gaseous BCl2(iPr-amd), name: dichloro(N,N'-diisopropylacetamidinato)borane by G0W0@ωB97X-D3(BJ)//ωB97X-D3(BJ) -> ionisation energy of occupied level 19, counted from the highest, degenerate levels grouped 19.3 eV
gaseous CrO2H(OiPr), name: hydrido(isopropoxo)dioxochromium by G0W0@ωB97X-D3(BJ)//ωB97X-D3(BJ) (remark: not checked against measurements) -> ionisation energy of occupied level 19, counted from the highest, degenerate levels grouped 28.7 eV, ionisation energy of occupied level 20, counted from the highest, degenerate levels grouped 31.3 eV
gaseous GaCl(NMe2), name: chloro(dimethylamido)gallium by G0W0@ωB97X-D3(BJ)//ωB97X-D3(BJ) (remark: not checked against measurements) -> ionisation energy of occupied level 19, counted from the highest, degenerate levels grouped 26.6 eV, ionisation energy of occupied level 20, counted from the highest, degenerate levels grouped 27.9 eV
gaseous Si(NMe2)2(OH), name: bis(dimethylamido)(hydroxo)silicon by G0W0@ωB97X-D3(BJ)//ωB97X-D3(BJ) (remark: not checked against measurements) -> ionisation energy of occupied level 19, counted from the highest, degenerate levels grouped 20.9 eV, ionisation energy of occupied level 20, counted from the highest, degenerate levels grouped 22.9 eV, ionisation energy of occupied level 21, counted from the highest, degenerate levels grouped 27.6 eV, ionisation energy of occupied level 22, counted from the highest, degenerate levels grouped 30.9 eV
gaseous Mo(CO)(PF3), name: carbonyl(trifluorophosphine)molybdenum by G0W0@ωB97X-D3(BJ)//ωB97X-D3(BJ) (remark: not checked against measurements; a ground state's spin is unsure) -> ionisation energy of occupied level 19, counted from the highest, degenerate levels grouped 37.3 eV, ionisation energy of occupied level 20, counted from the highest, degenerate levels grouped 38.8 eV
gaseous MoCl3(OiPr), name: trichloro(isopropoxo)molybdenum by G0W0@ωB97X-D3(BJ)//ωB97X-D3(BJ) (remark: not checked against measurements) -> ionisation energy of occupied level 19, counted from the highest, degenerate levels grouped 16.5 eV, ionisation energy of occupied level 20, counted from the highest, degenerate levels grouped 17.2 eV, ionisation energy of occupied level 21, counted from the highest, degenerate levels grouped 20.2 eV, ionisation energy of occupied level 22, counted from the highest, degenerate levels grouped 23.3 eV, ionisation energy of occupied level 23, counted from the highest, degenerate levels grouped 24.5 eV, ionisation energy of occupied level 24, counted from the highest, degenerate levels grouped 25.3 eV
gaseous PdH(hfac), name: (hexafluoroacetylacetonato)hydridopalladium by G0W0@ωB97X-D3(BJ)//ωB97X-D3(BJ) (remark: not checked against measurements) -> ionisation energy of occupied level 19, counted from the highest, degenerate levels grouped 18.7 eV, ionisation energy of occupied level 20, counted from the highest, degenerate levels grouped 20.5 eV, ionisation energy of occupied level 21, counted from the highest, degenerate levels grouped 21.1 eV, ionisation energy of occupied level 22, counted from the highest, degenerate levels grouped 22.2 eV, ionisation energy of occupied level 23, counted from the highest, degenerate levels grouped 23.9 eV, ionisation energy of occupied level 24, counted from the highest, degenerate levels grouped 24.7 eV
gaseous Hf(NEt2)3, name: tris(diethylamido)hafnium by G0W0@ωB97X-D3(BJ)//ωB97X-D3(BJ) (remark: not checked against measurements) -> ionisation energy of occupied level 19, counted from the highest, degenerate levels grouped 20.5 eV, ionisation energy of occupied level 20, counted from the highest, degenerate levels grouped 22.6 eV, ionisation energy of occupied level 21, counted from the highest, degenerate levels grouped 24.1 eV, ionisation energy of occupied level 22, counted from the highest, degenerate levels grouped 26.9 eV, ionisation energy of occupied level 23, counted from the highest, degenerate levels grouped 38.9 eV, ionisation energy of occupied level 24, counted from the highest, degenerate levels grouped 39.2 eV